At the r2SCAN+rVV10 level, La₂Si₃O₉ [P6₃/m, No. 176] shows an E_form of -3.38 eV/atom.

According to r2SCAN, Ti2MoGe2 [P4/mbm] has an E_form of -0.59 eV/atom.

At the r2SCAN level, RhMn₂ [Cmcm, No. 63] shows an E_form of -0.39 eV/atom.

At the r2SCAN+rVV10 level, CaNaP [F4̄3m, No. 216] shows an E_form of -0.99 eV/atom.

At the r2SCAN+rVV10 level, LiCd2InTe4 [I-42m] shows an E_form of -0.63 eV/atom.

At the r2SCAN level, full-Heusler MnNi₂Sb shows an E_form of -0.19 eV/atom.

According to r2SCAN, InScTe₃ [Cmc2₁, No. 36] has an E_form of -0.93 eV/atom.

At the r2SCAN level, YO [R3̄m, No. 166] shows an E_form of -3.14 eV/atom.

According to r2SCAN, NaCl-type SnSe has an E_form of -0.41 eV/atom. In experiments on SnSe (Pnma), the formation enthalpy is -0.472 eV/atom.

At the r2SCAN level, rock-salt TaC shows an E_form of -0.69 eV/atom. Experimentally, it has a formation enthalpy of -35 kcal/mol (298 K).

At the r2SCAN level, CrFe3As4 [Pm] shows an E_form of -0.13 eV/atom.

According to r2SCAN, Ag₃Pt [Pm3̄m, No. 221] has an E_form of -0.02 eV/atom.

At the r2SCAN+U level, CuSr₂O₃ [Immm, No. 71] shows an E_form of -2.38 eV/atom.

According to r2SCAN, γ-eucryptite (AlLiSiO₄) [Pc, No. 7] has an E_form of -3.01 eV/atom. In the lab, AlLiSiO4 (eucryptite) shows a formation enthalpy of -507.1 kcal/mol, or -3.141 eV/atom (298 K).

According to r2SCAN, B2 ThTe has an E_form of -1.24 eV/atom.

At the HSE06 level, SnMnTl₂Te₄ [I4̄2m, No. 121] shows an E_form of -0.43 eV/atom.